First-principles data

Formula & Space group & Functional & Result \\
\hline
Sn2Au2PdSb2 & C2/m & DFT-r2SCAN & average net Bader charge per Pd atom -0.52 e; average net Bader charge per Au atom -0.73 e; average net Bader charge per Sn atom 0.67 e; average net Bader charge per Sb atom 0.32 e \\
AgCs2Se6 & P-1 & r2SCAN+rVV10 & average net Bader charge per Cs atom 0.80 e; average net Bader charge per Ag atom 0.34 e; average net Bader charge per Se atom -0.32 e \\
Sr2PtAl7 & P-4m2 & DFT-r2SCAN & average net Bader charge per Sr atom 1.32 e; average net Bader charge per Pt atom -2.58 e; average net Bader charge per Al atom -0.01 e \\
GaVMn2 & Fm-3m & DFT-r2SCAN & average net Bader charge per Mn atom 0.01 e; average net Bader charge per V atom 0.57 e; average net Bader charge per Ga atom -0.59 e \\